Calculated properties

orthorhombic Zr6Co2Ag [Immm, no. 71] was studied in DFT-r2SCAN, where its cell volume per atom equals 19.7 A^3/atom.
Within r2SCAN+U, tetragonal Ba2FeO4 [I4/mmm, no. 139] is found to have a cell volume per atom of 15.1 A^3/atom.
Within DFT-r2SCAN, monoclinic Sc2Hf5Zr4 [C2/m, no. 12] is found to have a cell volume per atom of 23.0 A^3/atom.
Within r2SCAN+U, tetragonal LiGdUF8 [I-4, no. 82] is found to have a cell volume per atom of 14.1 A^3/atom.
tetragonal La5PdTe4 [I4/mmm, no. 139] was studied in r2SCAN+rVV10, where its cell volume per atom equals 32.7 A^3/atom.
Within DFT-r2SCAN, tetragonal La2Rh4AgSb3 [P-4m2, no. 115] is found to have a cell volume per atom of 21.3 A^3/atom.
TlFe(AsO4)2 [I-4m2] was studied in r2SCAN+U, where its cell volume per atom equals 11.9 A^3/atom.
rhombohedral Sc4MgHf2 [R-3m, no. 166] was studied in DFT-r2SCAN, where its cell volume per atom equals 23.8 A^3/atom.
tetragonal Ca2MnRh4P3 [P-4m2, no. 115] was studied in DFT-r2SCAN, where its cell volume per atom equals 16.2 A^3/atom.
Within DFT-r2SCAN, monoclinic NaCdSbS3 [C2/c, no. 15] is found to have a cell volume per atom of 23.6 A^3/atom.
tetragonal Hf4FeCo3 [I4/mmm, no. 139] was studied in DFT-r2SCAN, where its cell volume per atom equals 15.8 A^3/atom.
SrIn2Se4 [Cccm] was studied in r2SCAN+rVV10, where its cell volume per atom equals 29.0 A^3/atom.
Within DFT-r2SCAN, orthorhombic YBi2IrO8 [Cmmm, no. 65] is found to have a cell volume per atom of 14.1 A^3/atom.
monoclinic NbFeP [P2_1/m, no. 11] was studied in DFT-r2SCAN, where its cell volume per atom equals 12.9 A^3/atom.
Within DFT-r2SCAN, tetragonal RbBa2Nb3O10 [P4/mmm, no. 123] is found to have a cell volume per atom of 15.4 A^3/atom.
Within r2SCAN+rVV10, rhombohedral CsPaBr6 [R-3m, no. 166] is found to have a cell volume per atom of 40.9 A^3/atom.